{"compound": "trimethylsilylated α-cristobalite SiO2(101) (2.4 OSiMe3/nm², 2.4 OH/nm²)", "system": "intact adsorbed H2O, θ = 0.61 nm⁻²", "method": "r²SCAN on r²SCAN+rVV10 geometries", "remark": "one of several forms of this termination", "ΔE_vac relative to the adsorbate-free surface [eV]": 0.02}